formula & symmetry & case & method & remark & result & experimental value \\
\hline
Cu2Se3Si & Cc, No. 9 & (100)-plane biaxial strain: +4.5%, cell clamped out of plane & PBEsol+D3(BJ) & doubtful: the gap is so narrow that the bands may be crossed or inverted & theoretical smallest direct gap 0.081 eV & - \\
InLiO2 & R-3m, No. 166 & - & HSE & doubtful & hole conductivity effective mass (directional harmonic mean) 1.684 m_e & - \\
C12H10CuN12 & P-1, No. 2 & under biaxial strain of -1.5% in the (001) plane & r²SCAN+D3(BJ) & - & total magnetic moment per atom 0.03 Bohr magnetons per atom & - \\
F6Fr2Ni & Fm-3m, No. 225 & (001)-plane biaxial strain: +1.5%, cell clamped out of plane & GGA-PBEsol & doubtful & electron effective mass 5.47 m_e & - \\
BiO6Sr2Ta & Amm2, No. 38 & - & rSCAN & doubtful: it includes the strain energy of another functional's geometry & ΔHf -2.65 eV per atom & - \\
MgNa2S4Sn & P-42m, No. 111 & keeping the MgAg2SnS4 lattice & DFT-LDA & doubtful & hole conductivity effective mass (directional harmonic mean) 2.198 m_e & - \\
ordered Ga0.75Al0.25Se0.5S0.5 & P3m1, No. 156 & +2.4% axial strain in the [1-100] direction & HSE06+D3 & - & atomic volume 23.9 Å³/atom & - \\
cubic Laves phase Al2U & - & - & r²SCAN+SOC & - & total magnetic moment per atom 0.89 Bohr magnetons per atom & - \\
FePd & Pm-3m, No. 221 & - & GGA-PBEsol & not the ground state & atomic volume 13.6 Å³/atom & - \\
hexagonal WC & P-6m2 & +0.75% biaxial strain in the (11-20) plane & PET-MAD-S 1.6 (machine-learned potential) & - & strain energy per atom 2.748 meV per atom; ⟨σ∥⟩ (tension positive) 5.586 GPa & - \\
HfInPd2 & P4/mmm, No. 123 & under biaxial strain of +0.8% in the (001) plane & MACE-MPA-0 (machine-learned potential) & - & lowest zone-center optical phonon frequency (negative if imaginary) 71.56 cm⁻¹ & - \\
Na2SSiTe2 & I4mm, No. 107 & - & PET-OMat-S (machine-learned potential) & - & polycrystalline shear modulus in the Voigt-Reuss-Hill approximation 6.61 GPa; polycrystalline Young's modulus (Hill) 18.33 GPa; Voigt-Reuss-Hill Poisson ratio ν_VRH 0.386; longitudinal wave velocity of the polycrystalline aggregate 3.201 km/s; transverse elastic wave velocity in the polycrystal 1.377 km/s; Debye temperature from elastic wave velocities 151.3 K & - \\
Sb & R-3m, No. 166 & - & r²SCAN+D3(BJ) & - & theoretical energy band gap 0.00 eV & Sb (amorphous): band gap 0.1 eV \\
Cu2NiSc2 & I4/mmm, No. 139 & - & GGA-PBEsol & - & K0 117 GPa & - \\
F6Mo & Im-3m, No. 229 & under an applied pressure of 6 GPa & GW (G0W0 from HSE06) & - & theoretical smallest direct gap 8.719 eV & - \\
La2Pt3RhSn4 & P-4m2, No. 115 & - & BEEF-vdW & doubtful: it includes the strain energy of another functional's geometry & ΔHf -0.81 eV per atom & - \\